## intermetallic Fe3Pt2Pd (001) surface (#10), t_film = 19.6 Å
DFT-PBEsol results
WF: 5.12 eV

## BaSnZnSb2 (Cc), Se substituting for Sb (8-fold site), 1 in 12
DFT-PBEsol results
energy of substitution: -0.63 eV